Computed values

When Al₃Cr (I4/mmm, #139) (+2% uniaxial strain along [001], other dimensions held) is calculated with DFT (r2SCAN) (remark: not the ground state), the density of states N(E) averaged over approximately EF ± 0.2 eV is 0.313 states/eV per atom, the spin polarization ratio near the Fermi energy is -14.79 %, the max. atomic spin moment ms is 2.884 μ_B, the mL (most magnetic element) is -0.005 μ_B, the strain energy is 3.861 meV atom⁻¹ and the σ (uniaxial, tension positive) is 4.061 GPa. We ran DFT-PBEsol on MoZrCN (P4mm) and found that its density of states N(E) averaged over approximately EF ± 0.2 eV is 0.544 states/eV per atom.